DFT results

Compound; Space group; System; Theory; Result
Pt2Cu; P63/mmc; (0001) slab, 19.7 Å thick film; hybrid DFT (HSE06); theoretical bandgap energy 0.00 eV
Ti4N3; I4/mmm; (100) slab, 10.4 Å thick film; HISS; density of electronic states g(E) within roughly 0.2 eV on either side of the Fermi level 0.395 states/eV per atom
Ba4PtAg2; P-1; neutral point defect Ag_Pt, 35-atom host supercell; MS0; density of electronic states g(E) within roughly 0.4 eV on either side of the Fermi level 0.632 states/eV per atom
Ta5Mn4Fe; P4/mmm; -; HISS; "density of electronic states g(E) within roughly 0.2 eV on either side of the Fermi level 0.218 states/eV per atom; spin polarization near E_F 37.88 %; largest single-site spin moment (m_max) 1.985 Bohr magnetons"
Ta2CoAl3; P63/mmc; (10-10) slab, 13.2 Å thick film; SG4; theoretical bandgap energy 0.00 eV
Bi4Sb2SeTe8; -; two-dimensional (2D) nanosheet; r²SCAN+D3(BJ)-ATM; ionization potential 5.37 eV
Tl2HgGeTe4; I-42m; (100) slab, 4.2 Å thick film; N12; theoretical bandgap energy 0.64 eV
Cu2FeAlO4; P-3m1; (11-20) slab, 7.0 Å thick film; DFT (r2SCAN); electron affinity (EA) 4.40 eV